{"compound": "Pt4AuZn10", "space_group": "C2/m", "system": "neutral Au-on-Pt antisite (site 2 of 2), 45-atom cell", "method": "PBEsol", "N(E) within ~0.4 eV of EF [states/eV per atom]": 0.329}
{"compound": "Y3Au4Ga2", "space_group": "C2/m", "system": "(001) surface, 7.7 Å film", "method": "optB88-vdW", "remark": "doubtful: it includes the strain energy of another functional's geometry", "surface energy σ [J m-2]": 1.18}
{"compound": "tetragonal Mg8Bi(100) surface", "space_group": "I4/mmm, no. 139", "system": "9.7 Å film", "method": "r²SCAN", "work function Φ [eV]": 3.57}
{"compound": "orthorhombic MgCd2Zn3Te6", "space_group": "Pmm2, no. 25", "system": "Cl_Te (site 3 of 6), 1 in 12", "method": "HSE06", "theoretical energy of the lowest unoccupied state relative to the highest occupied state [eV]": 0.000}
{"compound": "trigonal CsFeGaF6", "space_group": "P312, no. 149", "system": "neutral V_F, 27-atom cell", "method": "CAM-B3LYP", "remark": "doubtful", "theoretical largest energy gap near the Fermi level [eV]": 3.110}
{"compound": "trigonal Nb3PtS8", "space_group": "P-3m1, no. 164", "method": "rVV10", "compression modulus [GPa]": 41}
{"compound": "monoclinic NbNiTe5", "space_group": "P21/m, no. 11", "system": "Zn_Ni, 1 in 4", "method": "optPBE-vdW", "remark": "doubtful: it includes the strain energy of another functional's geometry", "energy of substitution [eV]": 0.57}
{"compound": "CsRbNbVN4", "space_group": "F-43m", "method": "PBEsol", "remark": "doubtful", "average electronic part of the relative permittivity": 10.27, "directionally averaged long-wavelength refractive index": 3.204}
{"compound": "hexagonal Sc5Te3", "space_group": "P63/mcm, no. 193", "system": "Zr_Sc (8-fold site), 5% Zr", "method": "HSE06", "N(E) within ~0.4 eV of EF [states/eV per atom]": 0.620}
{"compound": "tetragonal Ca2Pd2Cu4P5", "space_group": "I4/mmm, no. 139", "method": "MS0", "N(E) within ~0.4 eV of EF [states/eV per atom]": 0.289}
{"compound": "stannite Cu2CdSnSe4", "space_group": "I-42m, no. 121", "system": "vanadium substitutional on copper, 1 in 8", "method": "r²SCAN", "remark": "doubtful: the moment doesn't fit the electron count, so bands are partly filled on this k-mesh", "total magnetic moment per cell [μB]": 3.478, "max. atomic spin moment ms [μB]": 2.508}
{"compound": "monoclinic Cd3ZnS3Te", "space_group": "Pm, no. 6", "method": "PET-MAD-S 1.6 (machine-learned potential)", "compression modulus [GPa]": 56}